Computed values

Substitutional Zr on the W site in WMo2 (P-3m1, trigonal) (site fraction 1/9) was studied in r²SCAN, where its DOS near E_F (about ±0.4 eV) equals 0.531 states/eV per atom.

A neutral Pt monovacancy in pyrite-type PtSb2 (24-atom simulation cell) was studied in PBEsol, where its DOS near E_F (about ±0.4 eV) equals 0.364 states/eV per atom.